DFT results

formula, symmetry, system, functional, frequency below which heat is carried (50%) [cm-1], frequency below which heat is carried (90%) [cm-1]
MgHgS2, I-42d, at 300 K, r2SCAN, 28, 174